BEEF-vdW predicts that an I_Se center in monoclinic P2Se (P21/m) (1/8 substitution) has a substitutional energy of 0.68 eV.
HSE06 predicts that Ga substituting for Pt in Rb3PtH5 (P4/mbm) (1 in 4) (remark: doubtful: two programs disagree under PBEsol) has a substitutional energy of 2.76 eV.
HSE06 gives a Ga_Si center in tetragonal Mo2YSi2C (P4/mmm) (1/16 substitution) a substitutional energy of 0.31 eV.
vdW-DF-cx predicts that a Mg_In center in tetragonal ordered In0.25Ga0.75 (P4mm) (1/8 substitution) (remark: doubtful: it includes the strain energy of another functional's geometry) has a substitutional energy of -0.37 eV.